Neutral interstitial Rb (Rbᵢ) in RbFeGaF₆ (space group P312, #149) (27-site supercell) was studied in DFT-PBEsol, where its total magnetization of the cell equals 11.07 μ_B and its largest local magnetic moment (spin contribution) equals 3.368 μ_B.
A Cd substitutional on Ga (Cd_Ga) in β-gallium monosulfide (substituted fraction x = 1/16) was studied in r2SCAN+D3(BJ)-ATM (remark: doubtful: the moment doesn't fit the electron count, so bands are partly filled on this k-mesh), where its total magnetization of the cell equals 0.767 μ_B and its largest local magnetic moment (spin contribution) equals 0.077 μ_B.
Within DFT-PBEsol, a Sb substitutional on S (Sb_S) (site 3 of 7) in a sheet of W₅S₇Se₃ (substituted fraction x = 1/14) is found to have a total magnetization of the cell of 1 μ_B and a largest local magnetic moment (spin contribution) of 0.164 μ_B.
Within DFT-r2SCAN, a Sn substitutional on Sb (Sn_Sb) (site 1 of 2) in FrRbSb₃ (space group Fmmm, #69) (substituted fraction x = 1/18) (remark: doubtful: the moment doesn't fit the electron count, so bands are partly filled on this k-mesh) is found to have a total magnetization of the cell of 0.750 μ_B and a largest local magnetic moment (spin contribution) of 0.115 μ_B.
Within r2SCAN+rVV10, a Pb substitutional on Ga (Pb_Ga) (site 4 of 4) in Ga₄SeS₃ (space group P-6m2, #187) (substituted fraction x = 1/24) is found to have a total magnetization of the cell of 1 μ_B and a largest local magnetic moment (spin contribution) of 0.131 μ_B.
Within r2SCAN+D3(BJ), Sn substituting for As in thortveitite-type Ca2As2O7 (space group C2/m) (1 in 6) is found to have a total magnetization of the cell of 1 μ_B and a largest local magnetic moment (spin contribution) of 0.783 μ_B.
A K substitutional on Ra (K_Ra) in Ra₂ZrSnO₆ (space group Fm-3m, #225) (substituted fraction x = 1/8) was studied in RS-DDH (remark: doubtful), where its total magnetization of the cell equals 1 μ_B.
Within LDA (VWN), Ir substituting for Zn in zinc-blende ZnSe (space group F-43m) (1 in 16) is found to have a total magnetization of the cell of 3 μ_B and a largest local magnetic moment (spin contribution) of 1.333 μ_B.
A Mn substitutional on In (Mn_In) in InGeI₃ (space group Cmcm, #63) (substituted fraction x = 1/6) was studied in DFT-r2SCAN (remark: doubtful: the moment doesn't fit the electron count, so bands are partly filled on this k-mesh), where its total magnetization of the cell equals 5 μ_B and its largest local magnetic moment (spin contribution) equals 4.545 μ_B.
Mn substituting for Ti in ilmenite NiTiO3 (space group R-3) (25% Mn) was studied in PBEsol+U (remark: not the ground state), where its total magnetization of the cell equals 11 μ_B and its largest local magnetic moment (spin contribution) equals 3.232 μ_B.
Within DFT-r2SCAN, a neutral vacant Mg site (Va_Mg) (site 1 of 3) in MgZnO₂ (space group Cm, #8) (36-site supercell) is found to have a total magnetization of the cell of 2 μ_B and a largest local magnetic moment (spin contribution) of 0.308 μ_B.
Within optB88-vdW, a Pb substitutional on Sc (Pb_Sc) in thortveitite-type scandium digermanate (space group C2/m, #12) (substituted fraction x = 1/6) is found to have a total magnetization of the cell of 0.999 μ_B and a largest local magnetic moment (spin contribution) of 0.235 μ_B.
Within DFT-r2SCAN, N substituting for S (site 4 of 4) in CsCrP2S7 (space group C2) (1 in 28) is found to have a total magnetization of the cell of 11 μ_B.
A neutral vacant O site (Va_O) (next to 2 Sc and 1 Ta) in ScAlTa₂O₈ (space group P2/m, #10) (24-site supercell) was studied in r2SCAN+rVV10 (remark: doubtful), where its total magnetization of the cell equals 0.500 μ_B and its largest local magnetic moment (spin contribution) equals 0.188 μ_B.
Within DFT-PBEsol, Re substituting for Cd in ilmenite CdSnO3 (space group R-3) (1 in 8) (remark: doubtful: the moment doesn't fit the electron count, so bands are partly filled on this k-mesh) is found to have a total magnetization of the cell of 2.568 μ_B and a largest local magnetic moment (spin contribution) of 1.494 μ_B.
The neutral H interstitial (Hᵢ) in Ba₂MgSeO₆ (space group Fm-3m, #225) (40-site supercell) was studied in DFT-r2SCAN, where its total magnetization of the cell equals 1 μ_B and its largest local magnetic moment (spin contribution) equals 0.167 μ_B.
A Hg substitutional on Al (Hg_Al) (site 2 of 2) in calcium monoaluminate (space group P2₁/m, #11) (substituted fraction x = 1/16) was studied in DFT (LDA), where its total magnetization of the cell equals 1 μ_B and its largest local magnetic moment (spin contribution) equals 0.249 μ_B.
A neutral vacant Ba site (Va_Ba) (12-fold site) in Ba₃Tm₂O₅Cl₂ (space group I4/mmm, #139) (24-site supercell) was studied in OFR2, where its total magnetization of the cell equals 10 μ_B and its largest local magnetic moment (spin contribution) equals 2.002 μ_B.
A neutral vacant N site (Va_N) in K₂NaCoN₆O₁₂ (space group Fm-3, #202) (44-site supercell) was studied in DFT-PBEsol, where its total magnetization of the cell equals 1 μ_B and its largest local magnetic moment (spin contribution) equals 0.333 μ_B.
A Ni substitutional on Li (Ni_Li) in CsLi₂BiBr₆ (space group R-3, #148) (substituted fraction x = 1/6) was studied in SOGGA, where its total magnetization of the cell equals 1 μ_B and its largest local magnetic moment (spin contribution) equals 0.932 μ_B.
Within HLE17, neutral Ga on the As site (Ga_As) (site 1 of 3) in Ga₅Al₃P₅As₃ (space group Pm, #6) (32-site supercell) (remark: doubtful: the moment doesn't fit the electron count, so bands are partly filled on this k-mesh) is found to have a total magnetization of the cell of 0.664 μ_B and a largest local magnetic moment (spin contribution) of 0.122 μ_B.
Within DFT-r2SCAN, a neutral vacant N site (Va_N) (next to 1 Ga, 1 Sc and 2 Y) in YSc₂GaN₄ (space group Pm, #6) (32-site supercell) is found to have a total magnetization of the cell of 1 μ_B and a largest local magnetic moment (spin contribution) of 0.071 μ_B.
A Hg substitutional on In (Hg_In) (site 2 of 2) in Rb₄In₂S₅ (space group P-1, #2) (substituted fraction x = 1/8) was studied in DFT-r2SCAN, where its total magnetization of the cell equals 1 μ_B and its largest local magnetic moment (spin contribution) equals 0.210 μ_B.
A neutral O interstitial in MnNi14As (space group P4/mmm) (32-atom cell) was studied in DFT-HSE06, where its total magnetization of the cell equals 30.4 μ_B and its largest local magnetic moment (spin contribution) equals 3.995 μ_B.
Within N12, a Bi substitutional on Te (Bi_Te) (site 1 of 4) in InAl₃Te₄ (space group P6₃mc, #186) (substituted fraction x = 1/24) (remark: doubtful: the moment doesn't fit the electron count, so bands are partly filled on this k-mesh) is found to have a total magnetization of the cell of 0.556 μ_B and a largest local magnetic moment (spin contribution) of 0.072 μ_B.
Within DFT-PBEsol, Bi substituting for Te (next to 2 Ba and 2 La) in BaLa2Te4 (space group Cmcm) (1 in 16) is found to have a total magnetization of the cell of 1 μ_B and a largest local magnetic moment (spin contribution) of 0.395 μ_B.
Within DFT-HSE06, an Ag substitutional on Cd (Ag_Cd) in Cd₂OSe (space group I-42d, #122) (substituted fraction x = 1/16) is found to have a total magnetization of the cell of 1 μ_B and a largest local magnetic moment (spin contribution) of 0.251 μ_B.
A Ti substitutional on In (Ti_In) (site 2 of 2) in monoclinic indium orthovanadate (space group C2/m, #12) (substituted fraction x = 1/4) was studied in DFT-r2SCAN, where its total magnetization of the cell equals 1 μ_B and its largest local magnetic moment (spin contribution) equals 0.390 μ_B.
A neutral vacant Br site (Va_Br) (site 1 of 2) in Cs₂NbSBr₅ (space group I4mm, #107) (36-site supercell) was studied in SCAN0, where its total magnetization of the cell equals 1 μ_B and its largest local magnetic moment (spin contribution) equals 0.823 μ_B.
A neutral vacant Sn site (Va_Sn) in SnPtO₄ (space group P2/m, #10) (24-site supercell) was studied in DFT-r2SCAN (remark: doubtful), where its total magnetization of the cell equals 4.002 μ_B.
Within DFT-PBEsol, a neutral vacant Ge site (Va_Ge) in spinel SnGe₂N₄ (28-site supercell) is found to have a total magnetization of the cell of 4 μ_B and a largest local magnetic moment (spin contribution) of 0.481 μ_B.
Within DFT-r2SCAN, a Mn substitutional on Co (Mn_Co) in MoCoGa (space group F-43m, #216) (substituted fraction x = 1/8) (remark: doubtful: the moment doesn't fit the electron count, so bands are partly filled on this k-mesh) is found to have a total magnetization of the cell of 0.888 μ_B and a largest local magnetic moment (spin contribution) of 1.160 μ_B.